Q: What does PBEsol give for CdGaGeInN4 (space group I-4)?
A: The hole eff. mass (directional harmonic avg.) is 0.205 m₀.

Task: estimate the r2SCAN result for AgCaFTe (space group P4/nmm) (-1% uniaxial strain parallel to [001]) (remark: doubtful).
Answer: hole eff. mass (directional harmonic avg.) 0.511 m₀

Task: estimate the r2SCAN+D3(BJ) result for C8H6N2O2S4 (space group P-1) (P = 3 GPa).
Answer: hole eff. mass (directional harmonic avg.) 0.511 m₀

Task: estimate the r2SCAN+rVV10 result for Ti4PtS10 (space group C2/m).
Answer: hole eff. mass (directional harmonic avg.) 0.338 m₀

Q: What does mBEEF give for HfSSe (space group C2/m) (at 1.5 GPa)?
A: The hole eff. mass (directional harmonic avg.) is 0.559 m₀.

Task: estimate the EV93 result for Be4MgSSe4 (space group R3m) ((10-10) in-plane biaxial strain of +2%).
Answer: hole eff. mass (directional harmonic avg.) 0.659 m₀

Q: What does r2SCAN give for AgAlHg2S2Se2 (space group P1) (remark: doubtful)?
A: The hole eff. mass (directional harmonic avg.) is 1.169 m₀.

Task: estimate the HSE06+D3(BJ) result for O (space group C2/m) (at 6 GPa) (remark: doubtful).
Answer: hole eff. mass (directional harmonic avg.) 1.038 m₀

Task: estimate the r2SCAN result for S2Sn (space group R-3m).
Answer: hole eff. mass (directional harmonic avg.) 1.314 m₀

Task: estimate the r2SCAN result for tetragonal AgGaS2.
Answer: hole eff. mass (directional harmonic avg.) 0.532 m₀

Task: estimate the TASK result for Al2MgSe2Te2 (space group C2) (remark: doubtful).
Answer: hole eff. mass (directional harmonic avg.) 0.906 m₀

Q: What does vdW-DF2 give for Bi2SnGeSb2Te8 (space group Pm)?
A: The hole eff. mass (directional harmonic avg.) is 0.125 m₀.

Q: What does PBEsol give for K3TaSeTe3 (space group R3m) (-0.5% uniaxial strain along [0001])?
A: The hole eff. mass (directional harmonic avg.) is 0.644 m₀, the energy relative to the unstrained structure is 0.065 meV per atom and the σ_uniaxial (tensile > 0) is -0.105 GPa.

Q: What does r2SCAN give for SrZrIrAl (space group F-43m)?
A: The hole eff. mass (directional harmonic avg.) is 0.365 m₀, the Voigt–Reuss–Hill shear modulus is 20.58 GPa, the modulus of elasticity (Hill average) is 58.23 GPa, the elastic stiffness coefficient c11 is 170.8 GPa and the elastic stiffness coefficient c12 is 84.97 GPa.

Task: estimate the LDA result for Hg4Mg2PbS7 (space group R3m).
Answer: hole eff. mass (directional harmonic avg.) 0.210 m₀

Task: estimate the r2SCAN result for Al3AsTe4Zn (space group P1).
Answer: hole eff. mass (directional harmonic avg.) 0.327 m₀

Q: What does r2SCAN give for La2Sn2O7 (space group Fd-3m) (-3% uniaxial strain along [001])?
A: The hole eff. mass (directional harmonic avg.) is 0.967 m₀, the energy relative to the unstrained structure is 8.159 meV per atom and the σ_uniaxial (tensile > 0) is -6.138 GPa.

Task: estimate the OFR2 result for Ge3O8Zn2 (space group C2/m) (remark: doubtful).
Answer: hole eff. mass (directional harmonic avg.) 1.611 m₀

Q: What does MS2 give for Br6CaGe (space group Fm-3m) (remark: doubtful)?
A: The hole eff. mass (directional harmonic avg.) is 1.434 m₀.

Q: What does r2SCAN+D3(BJ) give for C6H6O4 (space group P21) (P = 2 GPa)?
A: The hole eff. mass (directional harmonic avg.) is 2.760 m₀.

Task: estimate the r2SCAN result for F3In (space group R-3c) (-3% biaxial strain parallel to (0001), zero out-of-plane strain) (remark: doubtful).
Answer: hole eff. mass (directional harmonic avg.) 3.308 m₀

Q: What does PBEsol give for Cd3Mg3S2Te4 (space group P3m1)?
A: The hole eff. mass (directional harmonic avg.) is 0.296 m₀, the Voigt–Reuss–Hill shear modulus is 13.22 GPa, the modulus of elasticity (Hill average) is 35.96 GPa, the elastic stiffness coefficient c11 is 61.58 GPa and the elastic stiffness coefficient c12 is 35.37 GPa.

Task: estimate the LAK result for Cl5STl2V (space group I4mm).
Answer: hole eff. mass (directional harmonic avg.) 1.939 m₀

Task: estimate the r2SCAN result for CoNb2O6 (space group C2/m) (remark: doubtful: the run may have ended in a false, metastable or unconverged electronic or spin state).
Answer: hole eff. mass (directional harmonic avg.) 8.993 m₀